Computed values

Within HSE06 on r2SCAN geometries, an extra Rh atom in amorphous Ga2O3 (mean over cells' lowest sites) (remark: not checked against measurements; a learned potential made the glass) is found to have a charge-state transition level (3+/2+) referenced to the VBM of 1.59 eV and a charge-state transition level (2+/+) referenced to the VBM of 2.54 eV. A gallium–sulfur defect pair ($\mathrm{Ga_{Si}}$–$\mathrm{S_{O}}$) in alpha-quartz SiO$_2$ [P3$_2$21] (in its lowest form at each charge) was studied in DD-r2SCAN (remark: not checked against measurements), where its charge-state transition level (+/0) referenced to the VBM equals 3.61 eV. Within r2SCAN with HSE06 band edges + a polaron self-interaction correction, a gadolinium dopant on a hafnium site in hafnon (HfSiO$_4$) (remark: the host's gap may be too narrow; this method missed its lab check; 4f levels left out) is found to have a charge-state transition level (0/−) referenced to the VBM of 0.85 eV and a charge-state transition level (0/−) under the CBM of 6.40 eV. Within HSE06 hybrid DFT, a gallium–scandium defect pair ($\mathrm{Ga_{Si}}$–$\mathrm{Sc_{Si}}$) in 4H-SiC (in its lowest form at each charge) (remark: the spin is unsure; not checked against measurements) is found to have a charge-state transition level (0/−) referenced to the VBM of 0.36 eV, a pressure coefficient of the (0/-1) transition level relative to the valence band maximum of 3 meV/GPa and a d[E$_C$ − ε(0/-1)]/dP of -1 meV/GPa. interstitial Mo in amorphous Ta$_3$N$_5$ (mean over cells' lowest sites) was studied in PBEsol on r2SCAN geometries (remark: not checked against measurements; a learned potential made the glass; charge or spin leaves the guest in some cells; a charge between them is left out, as it didn't stay on the guest), where its charge-state transition level (2+/0) referenced to the VBM equals 1.08 eV. Mg on Hf's site next to interstitial H in monoclinic HfO2 [P21/c] (net spin 1 μB at charge -2 and 0 μB at charge -3, in a metastable form at charge -2) was studied in DD-r2SCAN (remark: one charge is never the lowest (negative U); the pair isn't bound at some charges), where its charge-state transition level (2−/3−) referenced to the VBM equals 3.73 eV and its charge-state transition level (2−/3−) under the CBM equals 2.85 eV. Within r2SCAN meta-GGA, an added gallium atom in amorphous SiO$_2$ of low density (mean over cells' lowest sites) (remark: not checked against measurements; the glass is a bond-switching model) is found to have a charge-state transition level (+/0) referenced to the VBM of 4.65 eV. A bromine dopant on an oxygen site in cubic In$_2$O$_3$ (net spin 0 μB at charge +3 and 1 μB at charge +2) was studied in HISS (remark: the host itself traps this carrier about as well; this method missed its lab check), where its charge-state transition level (3+/2+) referenced to the VBM equals 0.77 eV and its charge-state transition level (3+/2+) under the CBM equals 2.78 eV. Within HSE06 hybrid DFT, Sb adatom on a freestanding GaSe monolayer (remark: the same atoms are lower as another defect; a charge is only barely stable; such values missed their lab check) is found to have a charge-state transition level (0/−) referenced to the VBM of 2.75 eV, a charge-state transition level (0/−) under the CBM of 0.10 eV and an ε(0/-1) vs. vacuum of -3.56 eV. Within HSE06 hybrid DFT, an iridium dopant on a scandium site in cubic Sc$_2$O$_3$ [Ia$\bar{3}$] (on the 8a site with 6 O neighbours at a mean 2.12 Å) (remark: spin-orbit coupling matters here, and is left out; less sure for a partly filled d or f shell; the host's gap may be too narrow) is found to have a charge-state transition level (3+/2+) referenced to the VBM of 0.70 eV, a charge-state transition level (3+/2+) under the CBM of 5.01 eV, a charge-state transition level (2+/+) referenced to the VBM of 1.54 eV, a charge-state transition level (2+/+) under the CBM of 4.18 eV, a charge-state transition level (+/0) referenced to the VBM of 2.42 eV and a charge-state transition level (+/0) under the CBM of 3.29 eV. Interstitial Ru in rutile MgF2 [P42/mnm] was studied in r2SCAN with HSE06 band edges (remark: a lower state may be missing; less sure for a partly filled d or f shell; the host's gap may be too narrow), where its charge-state transition level (+/0) referenced to the VBM equals 6.74 eV, its charge-state transition level (+/0) under the CBM equals 2.73 eV, its charge-state transition level (0/−) referenced to the VBM equals 8.28 eV, its charge-state transition level (0/−) under the CBM equals 1.19 eV, its charge-state transition level (−/2−) referenced to the VBM equals 8.85 eV and its charge-state transition level (−/2−) under the CBM equals 0.62 eV. Within r2SCAN with HSE06 band edges, Re on Cd's site in zinc-blende CdS [F-43m] (remark: spin-orbit coupling matters here, and is left out; less sure for a partly filled d or f shell; an unsure finite-size correction) is found to have a charge-state transition level (3+/2+) referenced to the VBM of 0.57 eV and a charge-state transition level (3+/2+) under the CBM of 1.53 eV. Within r2SCAN with HSE06 band edges, B on S's site in Zn4SeS3 [P-43m] (an ordered alloy) (remark: a charge may not be stable; an unsure finite-size correction; the host's gap may be too narrow) is found to have a charge-state transition level (5+/3+) referenced to the VBM of 0.15 eV and a charge-state transition level (5+/3+) under the CBM of 2.88 eV. An interstitial palladium atom in trigonal Te [P3$_1$21] was studied in r2SCAN+rVV10 with HSE06 band edges (remark: an unsure finite-size correction; a lower state may be missing; spin-orbit coupling matters here, and is left out; less sure for a partly filled d or f shell; a charge may not be stable; this method missed its lab check), where its charge-state transition level (2+/0) referenced to the VBM equals 0.10 eV and its charge-state transition level (2+/0) under the CBM equals 0.52 eV. Within HSE06 hybrid DFT, a chromium dopant on a boron site in c-BN (net spin 2 μB at charge +1 and 3 μB at charge 0) is found to have a charge-state transition level (+/0) referenced to the VBM of 2.78 eV and a charge-state transition level (+/0) under the CBM of 3.01 eV. An interstitial potassium atom in 1T-HfS$_2$ was studied in HSE06 + a hydrogenic model with r2SCAN's band mass (remark: a lower state may be missing; this method missed its lab check), where its charge-state transition level (+/0) referenced to the VBM equals 1.84 eV and its charge-state transition level (+/0) under the CBM equals 0.02 eV.